PET-OMAD-S (machine-learned potential) gives AlIn2GaTe4 [I222] (remark: doubtful: the cell and its end members may not have kept one structure) an E$_{mix}$ (ref. In$_{3}$GaTe$_{4}$ and Al$_{3}$GaTe$_{4}$, both I$\bar{4}$2m) of 54.48 meV per atom.
PBEsol predicts that orthorhombic Al$_{2}$GaInTe$_{4}$ [No. 23] (remark: doubtful: the cell and its end members may not have kept one structure) has an E$_{mix}$ (ref. In$_{3}$GaTe$_{4}$ and Al$_{3}$GaTe$_{4}$, both I$\bar{4}$2m) of -42.34 meV per atom.